Simulation summary

When monoclinic In4GaAlAs6 [Cm, #8] is calculated with MACE-MPA-0 (machine-learned potential), the G_VRH is 23.46 GPa, the modulus of elasticity (Hill average) is 61.79 GPa, the Poisson's ratio (Voigt–Reuss–Hill average) is 0.317, the empirical Vickers hardness estimate is 3.543 GPa, the longitudinal sound velocity vl (polycrystalline) is 4.164 km s⁻¹ and the transverse elastic wave velocity in the polycrystal is 2.157 km s⁻¹.

We ran SevenNet-0 (machine-learned potential) on cubic TaNbW4 [F-43m, #216] and found that its incompressibility is 247 GPa.

When trigonal GeSi2 [P3m1, #156] (-2.4% biaxial strain parallel to (11-20), zero out-of-plane strain) is calculated with GFN1-xTB (tight binding) (remark: doubtful: the gap is so narrow that the bands may be crossed or inverted), the theoretical Eg is 0.12 eV.

We ran PBE on FeCoB2 [Pmc21] and found that its largest Co–ligand distance in the first coordination shell is 2.140 angstrom.

We ran PBE+U on monoclinic Li2Fe3SbO8 [Cc, #9] and found that its formation energy is -1.95 eV/atom.

We ran r2SCAN on Na3As-type rubidium antimonide (-4.5% strain applied along the [1-100] axis) and found that its theoretical smallest direct gap is 0.593 eV. In the lab, unstrained Rb3Sb (β, Fm-3m) shows a band gap of 1.0 eV.

We ran PBEsol on tetragonal PbHg3SeTe3 [P4/mmm, #123] and found that its formation energy is -0.11 eV/atom.

We ran PBEsol on corundum-type gallium oxide (under biaxial strain of -1% in the (0001) plane) and found that its out-of-plane strain normal to (0001) is 0.780 %.

We ran PBEsol on orthorhombic PtLiGe2 [Pnnm, #58] and found that its electronic density of states near the Fermi level (within about 0.2 eV) is 0.326 states/eV per atom.

We ran PW91 on orthorhombic GaAl3As4 [Amm2, #38] (+2.4% biaxial strain parallel to (100), zero out-of-plane strain) and found that its theoretical smallest direct gap is 0.798 eV. Experiment gives unstrained Ga0.25Al0.75As (alloy, F-43m) a smallest direct gap of 2.42 eV (300 K, Schottky barrier photoresponse).

When CdI2-type tin diselenide (ε = +1.5% along [11-20], all other strain components zero) is calculated with PBE+D3(BJ), the mean NN distance is 2.729 angstrom, the shortest bond length from Se to its first coordination sphere is 2.729 angstrom and the largest Se–ligand distance in the first coordination shell is 2.746 angstrom.

We ran EAM (force field) on tetragonal Co2PdPtCu4 [P4mm, #99] and found that its incompressibility is 135 GPa.

When orthorhombic PbTiO3 (lead titanate) [Amm2, #38] (using the PbZrO3 cell parameters) is calculated with PBEsol (remark: doubtful), the theoretical Eg is 2.40 eV.

When tetragonal Pb2CuTeO6 [I4/m, #87] is calculated with SevenNet-0 (machine-learned potential), the atomic volume is 13.4 Å3/atom.

When cubic TaZn2 [Fd-3m, #227] (using the MgZn2 cell parameters) is calculated with PBEsol, the electronic density of states near the Fermi level (within about 0.2 eV) is 0.464 states/eV per atom.

We ran LAK on monoclinic InS (indium monosulfide) [C2/m, #12] (at a pressure of 1.5 GPa) and found that its theoretical Eg is 0.43 eV. Measurements on InS (orthorhombic, Pnnm) at ambient pressure find a band gap of 1.9 eV.

We ran PET-MAD-S 1.6 (machine-learned potential) on K4Cd2CS2 [P4/mmm] and found that its atomic volume is 26.9 Å3/atom.

When BaPtSn [P-6m2] is calculated with PBEsol, the electronic density of states near the Fermi level (within about 0.2 eV) is 0.820 states/eV per atom and the mean Fermi velocity ⟨vF⟩ is 4.238 10⁵ m/s.

When InGa4AlN6 [Cm] (-1% uniaxial strain along [100]) is calculated with HSE06@PBE, the theoretical smallest direct gap is 2.992 eV.

We ran PBEsol on monoclinic Ag4Cu5Sn2Sb [Cm, #8] (under biaxial strain of -1.5% in the (001) plane) and found that its atomic volume is 15.8 Å3/atom.

We ran PBE+D3 on a two-dimensional (2D) nanosheet of GaS (gallium(II) sulfide) and found that its ionization energy is 6.16 eV.

We ran PBE on Ga3Al3P4As2 [Pmm2] (remark: doubtful) and found that its conduction-band effective mass is 0.16 mₑ.

When ZrTiS4 [P21/m] is calculated with HSE06, the theoretical Eg is 1.34 eV.

We ran PBE on tetragonal BaGa2 [P4/nmm, #129] and found that its electronic density of states near the Fermi level (within about 0.2 eV) is 0.286 states/eV per atom.